Task: estimate the r²SCAN result for Ga substituting for Si in Ti2SiGe (C2/m) (1 in 7).
Answer: substitution energy E_sub 0.04 eV